Simulation summary

Zn₃Hg₄Te₇ in #8, substitutional aluminum on the mercury site (site 4 of 4), sublattice concentration 1/12; DFT-r2SCAN; lattice constant a 7.756 Å; length of lattice vector b 4.511 Å; lattice constant c 26.00 Å; average of the 4 shortest interatomic distances from the doping site 2.639 Å; volume change per atom -0.250 %
OsAgKCl₆ in #149, substitutional selenium on the chlorine site, sublattice concentration 1/18; DFT-r2SCAN; lattice constant a 6.741 Å; lattice constant c 6.553 Å; ⟨dNN⟩ at the dopant site 2.271 Å; volume change per atom -0.548 %
SnAg₂Au in #123, substitutional indium on the silver site, sublattice concentration 1/16; DFT-r2SCAN; lattice constant a 4.183 Å; lattice constant c 4.371 Å; average of the 12 shortest interatomic distances from the doping site 3.048 Å; volume change per atom 1.217 %
SnCsSb in #156, substitutional tellurium on the antimony site, sublattice concentration 1/9; DFT-r2SCAN; lattice constant a 4.570 Å; lattice constant c 7.000 Å; average of the 3 shortest interatomic distances from the doping site 3.127 Å; volume change per atom 0.608 %
MgS₂O₇ in #2; DFT-HSE06; lattice constant a 4.941 Å; length of lattice vector b 6.937 Å; lattice constant c 8.362 Å
Cr₂Y₂CSi₂ in #12, substitutional germanium on the silicon site, sublattice concentration 1/8; DFT-r2SCAN; lattice constant a 10.55 Å; length of lattice vector b 3.727 Å; lattice constant c 6.981 Å; average of the 4 shortest interatomic distances from the doping site 2.496 Å; volume change per atom 0.425 %
RbLiMoO4 in Cc, Cd substituting for Li, 1 in 4; DFT-r2SCAN; lattice constant a 10.05 Å; length of lattice vector b 5.694 Å; lattice constant c 10.18 Å; average of the 4 shortest interatomic distances from the doping site 2.310 Å; volume change per atom 4.206 %
La3AgSnS7 in P63, I substituting for S (site 3 of 3), 1 in 28; DFT-r2SCAN; lattice constant a 10.45 Å; lattice constant c 6.219 Å; ⟨dNN⟩ at the dopant site 2.764 Å; volume change per atom 2.168 %
VHf₄N₄ in #87; DFT-PBEsol; lattice constant a 6.899 Å; lattice constant c 4.510 Å; calculated density 12.70 g/cc; mean nearest-neighbour distance 2.146 Å; minimum interatomic distance 2.138 Å
SnLa₆O₁₂ in #148; DFT-r2SCAN; lattice constant a 10.43 Å; lattice constant c 9.873 Å
Cs3RhF6 in R-3; DFT-r2SCAN; lattice constant a 6.833 Å; lattice constant c 15.82 Å
Pd₂Si in #157, substitutional gold on the palladium site (4-fold site), sublattice concentration 1/18; DFT-r2SCAN; lattice constant a 6.507 Å; lattice constant c 3.496 Å; average of the 4 shortest interatomic distances from the doping site 2.517 Å; volume change per atom 0.778 %
CuSc₄Te in #11, substitutional sulfur on the tellurium site, sublattice concentration 1/4; DFT-r2SCAN; lattice constant a 5.689 Å; length of lattice vector b 5.998 Å; lattice constant c 7.955 Å; average of the 9 shortest interatomic distances from the doping site 2.931 Å; volume change per atom -2.894 %
TeS₂ in #5; r2SCAN+D3(BJ); lattice constant a 7.916 Å; length of lattice vector b 4.185 Å; lattice constant c 4.904 Å
GaNiPdBa in #160, substitutional indium on the palladium site, sublattice concentration 1/8; DFT-r2SCAN; lattice constant a 4.337 Å; lattice constant c 16.79 Å; average of the 6 shortest interatomic distances from the doping site 2.674 Å; volume change per atom 1.806 %
Ni₂HfSi₂ in #139, substitutional aluminum on the nickel site, sublattice concentration 1/10; DFT-r2SCAN; lattice constant a 3.709 Å; lattice constant c 9.828 Å; average of the 4 shortest interatomic distances from the doping site 2.405 Å; volume change per atom 1.308 %
Sr₃Ba₁₂PTe₁₄ in #42; DFT-r2SCAN; lattice constant a 6.966 Å; length of lattice vector b 20.92 Å; lattice constant c 34.84 Å
GaCuSr₂ in #160, substitutional calcium on the strontium site (site 1 of 2), sublattice concentration 1/14; DFT-r2SCAN; lattice constant a 4.386 Å; lattice constant c 23.92 Å; average of the 6 shortest interatomic distances from the doping site 3.101 Å; volume change per atom -1.169 %
BiInAg₄ in #216, substitutional lead on the indium site, sublattice concentration 1/4; DFT-r2SCAN; lattice constant a 7.972 Å; average of the 16 shortest interatomic distances from the doping site 3.363 Å; volume change per atom 0.610 %
Nb₅Se₄ in #87; DFT-r2SCAN; lattice constant a 9.940 Å; lattice constant c 3.451 Å [measured: a = 9.868, c = 3.447 Å (Ti5Te4 type, single crystal, single-crystal X-ray diffraction)]
CuCo₈Sc₃ in #8, substitutional iron on the cobalt site (site 2 of 4), sublattice concentration 1/24; DFT-r2SCAN; lattice constant a 8.392 Å; length of lattice vector b 4.844 Å; lattice constant c 8.317 Å; average of the 6 shortest interatomic distances from the doping site 2.424 Å; volume change per atom 0.341 %
ZrHf₃S₆Se₂ in #6; r2SCAN+D3(BJ); lattice constant a 6.350 Å; length of lattice vector b 3.670 Å; lattice constant c 11.94 Å
Zr₂HfSc in #123, substitutional tantalum on the hafnium site, sublattice concentration 1/8; DFT-r2SCAN; lattice constant a 4.529 Å; lattice constant c 4.487 Å; average of the 12 shortest interatomic distances from the doping site 3.150 Å; volume change per atom -0.739 %
NbTi₄ZrN₆ in #10; DFT-r2SCAN; lattice constant a 4.342 Å; length of lattice vector b 4.343 Å; lattice constant c 6.866 Å
Fr₂Te₃ in #9; DFT-PBEsol; lattice constant a 8.350 Å; length of lattice vector b 12.50 Å; lattice constant c 8.433 Å
Cd₂NaCsSb₂ in #164, substitutional arsenic on the antimony site, sublattice concentration 1/8; DFT-r2SCAN; lattice constant a 4.834 Å; average of the 3 shortest interatomic distances from the doping site 2.747 Å; volume change per atom -1.449 %
Co3NiGe8 in C2; DFT-r2SCAN; lattice constant a 5.636 Å; length of lattice vector b 10.78 Å; lattice constant c 5.626 Å
β-Al2TiO5 in Cmcm, C substituting for O (next to 3 Al and 1 Ti), 1 in 30; DFT-HSE06; lattice constant a 3.600 Å; length of lattice vector b 9.370 Å; lattice constant c 9.723 Å; average of the 4 shortest interatomic distances from the doping site 2.141 Å; volume change per atom 1.474 %
Ni₃RuSi₄ in #146, substitutional bismuth on the silicon site (next to 6 Ni, 1 Ru and 6 Si), sublattice concentration 1/16; DFT-r2SCAN; lattice constant a 6.409 Å; lattice constant c 8.093 Å; average of the 13 shortest interatomic distances from the doping site 2.778 Å; volume change per atom 4.112 %
Pt₄SSe₅Te₂ in #1; r2SCAN+rVV10; lattice constant a 3.796 Å; length of lattice vector b 6.563 Å; lattice constant c 11.04 Å
Ti3NbC2N2 in R3m, P substituting for C (next to 6 Ti), 1 in 8; DFT-r2SCAN; lattice constant a 3.090 Å; lattice constant c 30.29 Å; average of the 6 shortest interatomic distances from the doping site 2.319 Å; volume change per atom 3.083 %
Hf₂MgC in #194; DFT-r2SCAN; lattice constant a 3.278 Å; lattice constant c 15.65 Å